Simulation summary

CaCO3-IIIb in P-1, (001) surface, 12.4 Å film by HISS → ionization energy 7.82 eV
Sc3Au3ZnSn2 in Amm2 by PET-MAD-S 1.6 (machine-learned potential) → volume 19.9 A^3/atom
Cu2HgSnS2Te2 in #42 by PBEsol → density of states within about 0.4 eV of the Fermi energy 0.182 states/eV per atom
Rh2PtIn intermetallic in #139, (100)-oriented surface, 6.0 Å thick layer by r2SCAN → average distance from each atom to its closest neighbor 2.700 Å, film thickness measured between the outermost atomic centers 4.515 Å, shortest interatomic distance 2.666 Å
La2IrRhP2O2 in P-4m2, neutral O vacancy (site 2 of 2), 32-atom cell, from the pure elements by r²SCAN+D3(BJ) → E_f 5.66 eV
LaAgIn5 intermetallic in #123 by PBEsol+D3(BJ) → density of states within about 0.4 eV of the Fermi energy 0.463 states/eV per atom
Zr4NbPd3 in P4/mmm, (110) surface, 9.6 Å film by HSEsol → calculated bandgap 0.00 eV
(010) ordered MgS0.5Se0.5 surface in #59, 5.3 Å thick layer by optB86b-vdW (remark: doubtful: it includes the strain energy of another functional's geometry) → surface energy per unit area 0.51 J/m²
copper oxide Cu2O in #63, (100)-oriented surface, 5.5 Å thick layer by PBEsol → EA 4.52 eV; vs expt.: Cu2O (cuprite, Pn-3m): electron affinity = 3.1 eV (300 K, approximate)
Mg2Cd2S3Se in #8 by PBEsol → bulk elastic modulus 56 GPa
Mg2IrCu3 intermetallic in #166, neutral B in an interstitial position, supercell size: 24 atoms, reference: pure elements by PET-OMat-S (machine-learned potential) → E_f 1.09 eV
(11-20) SnGe4S2Se3 surface in #160, 7.8 Å thick layer by r2SCAN (remark: doubtful: the cells may differ in a second way, such as a distortion that only some of them made, so their differences needn't come from the stated change) → EA 3.97 eV
Ni2Ga2Al in P-3m1, (11-20) surface, 8.0 Å film by HISS+SOC → calculated bandgap 0.00 eV
CaHfSiO5 in #15 by r2SCAN → unit-cell edge length a 6.738 Å, b-axis length 8.904 Å, c-axis lattice parameter 7.367 Å, angle β between the conventional lattice vectors a and c 113.5 deg
VWRh6 in P-6m2 by HSE06 → density of states within about 0.4 eV of the Fermi energy 0.519 states/eV per atom
Mo4Rh5Zn intermetallic in #123, (101)-oriented surface, 10.8 Å thick layer by r2SCAN → surface energy per unit area 2.76 J/m²
V2SiO5 in #141, Zr-on-vanadium substitution, site fraction 1/8 by HSE06 → calculated maximum gap around the Fermi energy 0.714 eV, calculated energy gap between occupied and unoccupied states 0.714 eV, total spin moment per cell 15 μB, maximum atom-resolved spin moment 2.003 μB
Pt2Al3 intermetallic in #164, Si-on-Pt substitution, site fraction 1/18 by rev-vdW-DF2 → density of states within about 0.4 eV of the Fermi energy 0.180 states/eV per atom
BaCa3Ir intermetallic in #166, Sr-on-Ba substitution, site fraction 1/7 by r²SCAN+SOC (remark: doubtful: it includes the strain energy of another functional's geometry) → substitutional energy 0.00 eV
La4Zr3O12 in R-3, neutral La-on-Zr antisite (site 2 of 2), 38-atom cell by r2SCAN → average outward breathing displacement of the defect's nearest neighbours 0.187 Å, maximum change in position of a host atom 0.367 Å
Ba3SiO5 in I4/mcm, Ge substituting for O (next to 6 Ba), 1 in 20 by HSE12 → total spin moment per cell 2 μB, maximum atom-resolved spin moment 1.018 μB
double perovskite Ca2OsInO6, Ga-on-In substitution, site fraction 1/4 by PBEsol (remark: not the ground state) → total spin moment per cell 12 μB, maximum atom-resolved spin moment 1.499 μB
YCo4Ni8 intermetallic in #12, neutral Co vacancy, supercell size: 26 atoms, reference: pure elements by HSE06 (remark: doubtful: it includes the strain energy of another functional's geometry) → E_f 0.92 eV
(110) SrScCuSSe2 surface in #63, 11.2 Å thick layer by PET-MAD-S 1.6 (machine-learned potential) → surface energy per unit area 0.69 J/m²